At the hybrid DFT (HSE06) level, Li2KSbSe3S (Cm) (remark: doubtful: it includes the strain energy of another functional's geometry) shows a KLi2SbSe4–KLi2SbS4 mixing energy (I-42m endmembers as reference) of 2.270 meV atom⁻¹.